Calculated properties

coesite (SiO₂); G0W0+BSE; optical reflectance for 589 nm light: 5.412 %; 589 nm refractive index: 1.606; 193 nm refractive index: 1.757; extinction coefficient at 193 nm: 0.000 [expt.: refractive index 1.595 (coesite, at 589 nm, mean index, natural mineral)]